## orthorhombic ordered Sn0.25Ge0.75O2 (Cmmm)
r2SCAN+rVV10 results
average volume per atom: 10.0 A^3/atom